Computed values

Within DFT-PBEsol, a single CuInP₂S₆-type layer of CuScP₂Se₆ (zero polar displacement, variable-cell relaxed) (remark: not checked against measurements) is found to have an energy relative to the polar phase of -6.48 meV per 10-atom cell.

a single CuInP₂S₆-type layer of CuLaP₂S₆ (undistorted form, cell fixed to the polar phase) was studied in HSE06 on r2SCAN+rVV10 geometries (remark: not checked against measurements), where its energy relative to the polar phase equals 270.34 meV per 10-atom cell.

a single CuInP₂S₆-type layer of CuLaP₂Se₆ (in a form with the mobile ion in the middle plane, moved towards the phosphorus, on the polar form's lattice) was studied in DFT-r2SCAN (remark: not checked against measurements), where its energy relative to the polar phase equals 124.69 meV per 10-atom cell.

a CuInP2S6-type monolayer of CuAlP2S6 (in a form with the mobile ion in the middle plane, moved towards the phosphorus, on the polar form's lattice) was studied in r2SCAN+rVV10 (remark: not checked against measurements), where its energy relative to the polar phase equals 166.35 meV per 10-atom cell.